formula, space group, system, functional, remark, result
Ti2C, I41/amd, "Sn substituting for Ti, 1 in 16", r2SCAN, -, unit-cell edge length a 6.116 Å; lattice constant c 8.643 Å; average of the 3 shortest interatomic distances from the doping site 2.384 Å; change in cell volume per atom 0.930 %
ThTlTe2Br, P21/m, "(010) surface, 8.9 Å film", r2SCAN+SOC, doubtful: it includes the strain energy of another functional's geometry, surface energy γ 0.40 J/m²
ordered Cd₀.₅Zn₀.₅Se₀.₅Te₀.₅, R3m, "neutral missing Se atom, 28-atom simulation cell, with respect to the elemental phases", r2SCAN, -, E_form 2.92 eV
MnSrSb₂, P4/nmm, "(100) facet, 6.5 Å slab", HSE06, not the ground state, density of states within about 0.2 eV of the Fermi energy 0.419 states/eV per atom; spin polarisation in the vicinity of the Fermi level 56.01 %; largest atomic spin magnetic moment 3.755 μ_B
BiNb₅, Cmmm, "(100) facet, 6.9 Å slab", AM05, -, computed Eg 0.00 eV
AgAt, F-43m, "(110) surface, 7.0 Å film", HISS, -, computed minimum direct band gap 2.656 eV
MgC2, P42/mnm, "Ta substituting for Mg, 1 in 16", r2SCAN, -, ΔE_sub 1.55 eV
Rb2PdH2, I4/mmm, "(100) surface, 10.6 Å film", HSE06, -, vacuum work function 2.47 eV
Hg₆As₃PCl₄, P1, -, r2SCAN+D3(BJ), -, hole effective mass (harmonic mean over directions) 0.295 m_0; Hg₃As₂Cl₂–Hg₃P₂Cl₂ mixing energy (P1̄ endmembers as reference) 2.964 meV/atom
Sc3Rh2Al, P4/mmm, "(110) surface, 9.1 Å film", HSE06, doubtful: it includes the strain energy of another functional's geometry, surface energy γ 1.60 J/m²
Sn₂Sr₅, C2/c, "(001) facet, 12.6 Å slab", PBEsol, -, surface energy γ 0.64 J/m²
Cd3HgO4, Pmmm, -, MACE-MPA-0 (machine-learned potential), doubtful: it includes the strain energy of another functional's geometry, enthalpy of formation -0.91 eV atom⁻¹
molybdenum, -, "substitutional Li atom, 1 out of 32", PBEsol, doubtful, ΔE_sub 1.04 eV
InCaClBr₂, Cmcm, "(100) facet, 8.5 Å slab", SOGGA, -, E_vac − E_VBM 5.60 eV
PdLiRbF₆, P312, "(112̄0) facet, 10.5 Å slab", PBEsol, -, surface energy γ 0.83 J/m²
CsRbPdH4, I-4m2, -, HISS, -, volume per atom 23.3 Å³/atom
PdCuGa, -, "(100) film, about 8 Å thick, with Ag for the outermost Cu", PBEsol, -, computed Eg 0.00 eV
Nb₂Ti₂C₃, C2/m, "(001) facet, 5.3 Å slab", HSE06, -, density of states within about 0.2 eV of the Fermi energy 0.518 states/eV per atom
Al₄Ni₂PtRu, P4/mmm, "Cu atom occupying a Ni lattice site (site 1 of 2), 1 out of 8", LDA, -, density of states within about 0.4 eV of the Fermi energy 0.380 states/eV per atom
Sc4BBrCl4, C2/m, "neutral Sc vacancy (next to 2 B, 2 Br and 2 Cl), 30-atom cell, from the pure elements", PET-OMAD-S (machine-learned potential), -, E_form 3.07 eV
Sn₃IrCa₃, P1̄, "neutral Ca interstitial, 28 atoms per supercell", r2SCAN, -, density of states within about 0.4 eV of the Fermi energy 0.359 states/eV per atom
SnTiZr₂S₂Se₆, P1, -, HSE06+D3(BJ), -, volume per atom 22.8 Å³/atom
NiPtCo₂, I4/mmm, "(100) facet, 3.6 Å slab", r2SCAN, -, spin polarisation in the vicinity of the Fermi level -68.52 %; largest atomic spin magnetic moment 2.166 μ_B
Mg4PtSi2, R-3m, "(11-20) surface, 8.8 Å film", HISS, -, density of states within about 0.2 eV of the Fermi energy 0.362 states/eV per atom